Computed values

## CrLiN2 in Pna21, #33
r²SCAN results
average net Bader charge per Li atom: 0.89 e
average net Bader charge per Cr atom: 1.78 e
average net Bader charge per N atom: -1.34 e